Simulation summary

amorphous ternary oxide containing gallium and zinc in a mole ratio of 5 to 1, O atom (bonded to 2 Ga and 1 Zn; 2.49 Å from the defect) at interstitial H (charge -1; as a hydroxyl; nearest metals Ga at 2.4 Å, Ga at 2.5 Å, Ga at 2.9 Å, Ga at 3.0 Å and Ga at 3.2 Å) by LAK on r2SCAN geometries (remark: such values missed their lab check; a learned potential made the glass; metals trap two of the electrons; includes a lasting rearrangement of the glass) -> quadrupole coupling C_Q of ¹⁷O 4.16 MHz
GaN, (Sc_Ga + N_i) complex, charge 0, spin 1/2, about C1 symmetry, nucleus: Sc with 5 N at 2.01 to 2.16 Å, part of the defect, 2.01 Å from the atom with the most spin by DD-PBE0 on HSE06 geometries (remark: transition-metal guests' couplings missed their lab check) -> isotropic ⁴⁵Sc hyperfine coupling a -10.9 MHz, axial ⁴⁵Sc hyperfine coupling b (A∥ = a + 2b) 2.88 MHz
gaseous IrF3(NH2), name: amidotrifluoroiridium by G0W0@ωB97X-D3(BJ)//ωB97X-D3(BJ) (remark: not checked against measurements) -> binding energy of occupied level 13 (counted from the highest, with levels of like energy grouped) 15.6 eV, binding energy of occupied level 14 (counted from the highest, with levels of like energy grouped) 15.6 eV, binding energy of occupied level 15 (counted from the highest, with levels of like energy grouped) 15.7 eV, binding energy of occupied level 16 (counted from the highest, with levels of like energy grouped) 15.9 eV, binding energy of occupied level 17 (counted from the highest, with levels of like energy grouped) 16.9 eV, binding energy of occupied level 18 (counted from the highest, with levels of like energy grouped) 16.9 eV
diffusion of the interstitial N in bulk C11b MoSi2 by PBEsol (remark: not checked against measurements) -> migration barrier 0.94 eV